{"compound": "amorphous SiO2 with 4.1 OH per nm², carrying the product of O-H* + Ru(dmpd)2 → O-Ru(dmpd)* + Hdmpd", "system": "reaction Ru(dmpd)* + H2 → RuH* + Hdmpd, 1.45 nm² cell, gas at 10 Pa", "method": "transition-state theory on r2SCAN+rVV10", "remark": "not checked against measurements; a spin crossing wasn't calculated; one patch of a glass that a learned potential made; the precursor's own reaction is doubtful; the slab has a lower form", "Arrhenius activation energy referenced to the adsorbed state at 250 °C [eV]": 0.33, "log10 of the attempt frequency for reaction from the adsorbed state in s⁻¹ at 250 °C": 13.2, "log k (base 10, k in s⁻¹) for the surface reaction from the adsorbed state at 250 °C": 10.0, "lg(k_rev/s⁻¹), T = 250 °C": 12.3, "log₁₀ of the forward reaction rate per surface site (s⁻¹) at 250 °C, back reaction ignored": 4.4}
{"compound": "Me-amd loss from adsorbed Al(Me-amd)I2, giving AlI2* + Me-amd*, on Al/Ir-terminated IrAl(110)", "system": "Me-amd: N,N'-dimethylacetamidinate", "method": "optB88-vdW//rev-vdW-DF2", "remark": "this method puts whole depositions too far uphill; an adsorbate has partly split", "reaction energy with each species adsorbed separately [eV]": 0.38}
{"compound": "hydroxylated m-ZrO2(-111) with 4.5 × 10¹⁴ bridging OH/cm²", "system": "reaction Zr(NMe2)4 → Zr(NMe2)3* + NMe2* (with further changes of bonds; Zr(NMe2)4 = tetrakis(dimethylamido)zirconium), A = 1.33 nm² per cell", "method": "ωB97M-V//r2SCAN+rVV10", "remark": "not checked against measurements; other bonds change too", "energy change of reaction from isolated reactants to adsorbed products [eV]": -4.49}
{"compound": "HI adsorbed on Si(100)-(2×1), with one H on each dimer atom", "system": "coverage 0.85 per nm², intact", "method": "ωB97M-V//r2SCAN+rVV10", "remark": "not checked against measurements", "ΔE_ads (negative means binding) [eV]": -0.20}
{"compound": "aqueous-phase reaction of the F⁻ ion with the hydrogen-terminated Si10 cage that cleaves the Si(OH)2-Si bond at an edge site representing the (100) surface", "system": "extra explicit waters: 3, etchant: 1 M, mechanism: associative", "method": "PBE0-D3(BJ)/SMD//B3LYP-D4", "remark": "this method missed its lab check", "Gibbs free energy of the product complex relative to the separated reactants at 25 °C [kJ/mol]": -39.6}
{"compound": "Mo(CO)2* → Mo(CO)* + CO* on Mo(110)", "method": "RPBE//rev-vdW-DF2", "remark": "this method puts whole depositions too far uphill", "reaction energy with each species adsorbed separately [eV]": 0.39}
{"compound": "sulfur substituted for nickel at the (101) twin boundary in MnP-structured NiSi", "system": "solute coverage 0.99 atoms/nm²", "method": "LAK + Landauer transport", "remark": "the same calculation in r2SCAN missed its lab check on pure metals' clean boundaries; a lower structure may exist; may not be converged", "solute-induced increase in specific grain boundary resistance [fΩ m²]": -0.12, "AR [fΩ m²]": 1.63, "average reflection probability R [%]": 50.2, "G/A (Landauer) [×10¹⁵ S/m²]": 0.3077}
{"compound": "amorphous oxide with a metal composition of In:Ga:Zn = 1:3:6", "system": "Zn atom (bonded to 4 O; 3.35 Å from the defect) at an O vacancy (charge +2; the missing O was bonded to 1 Ga and 3 Zn; nearest metals Zn at 2.1 Å, Zn at 2.4 Å, Ga at 2.5 Å, Ga at 2.9 Å and Zn at 3.2 Å)", "method": "r2SCAN", "remark": "such values missed their lab check; a learned potential made the glass; the structure isn't a minimum in HSE06; includes a lasting rearrangement of the glass", "electric quadrupole interaction constant C_Q(⁶⁷Zn) [MHz]": 29.0, "electric-field-gradient (EFG) asymmetry η": 0.73}
{"compound": "the gas-phase dissociative ionization e⁻ + SiH3(dmae) → SiH3 + dmae⁺ (rearranged) + 2 e⁻", "system": "dmae: 2-dimethylaminoethoxo", "method": "ωB97M-V//ωB97X-D3(BJ)", "remark": "not checked against measurements", "thermodynamic threshold (T = 0 K) [eV]": 9.59}
{"compound": "gaseous ZrEtCl", "system": "name: chloro(ethyl)zirconium", "method": "ωB97M-V without VV10//ωB97X-D3(BJ)", "remark": "a ground state's spin is unsure", "net dipole moment [D]": 3.65}
{"compound": "the aqueous cleavage of the Si-N bond of Si(NH2)3-NHSiH3 (a cluster model of silicon nitride) by acid hydrolysis with H3O⁺", "system": "3 further explicit waters, etchant at 1 mol/L, associative path", "method": "ωB97M-V/C-PCM//B3LYP-D4", "remark": "this method missed its lab check", "ΔG(INT3, adduct) vs. separated reactants at 25 °C [kJ/mol]": -25.3, "fourth transition-state free energy with respect to infinitely separated reactants (3 hydrogen transfers, 25 °C) [kJ/mol]": -13.6, "free energy of the adduct INT4 relative to the isolated reactants at 25 °C [kJ/mol]": -100.2, "ΔG for forming the fifth intermediate, an adduct, from the separate reactants at 25 °C [kJ/mol]": -48.1, "Gibbs energy of the sixth transition state relative to the separated reactants (H transfer, 25 °C) [kJ/mol]": -45.8, "G_rel of intermediate 6 (adduct, 25 °C, zero at isolated reactants) [kJ/mol]": -62.7}
{"compound": "amorphous oxide with a metal composition of In:Ga:Zn = 3:1:1", "system": "O atom (bonded to 1 In, 2 Ga and 1 Zn at 1.89 to 2.21 Å), defect-free, melt-quenched sample 4", "method": "r2SCAN with semicore states", "remark": "such values missed their lab check; a learned potential made the glass", "¹⁷O quadrupolar coupling constant C_Q [MHz]": -3.16}